First-principles data

* 2×1-reconstructed Si(001) with unrebonded SB steps, otherwise H-terminated, reaction SiH3Cl(g) → SiH2Cl* + H* (dissociative adsorption) at two neighbouring atoms of a step's edge (bare Si and bare Si), slab model with a 4.73 nm² lateral cell: r2SCAN+rVV10 (remark: its electronic state is in doubt) d(Si–Si) at the TS (bond formed) 3.49 angstrom, d(H–Si) at the TS (bond formed) 2.09 angstrom, d(Si–H) at the TS (bond cleaved) 1.53 angstrom, lower bound on ν_imag at the transition state 187 cm-1